HSE06 run on Ag2Cu3 [R-3m], (10-11) surface plane, 4.7 Å film (remark: doubtful: it includes the strain energy of another functional's geometry) finished: surface energy σ = 1.06 J m-2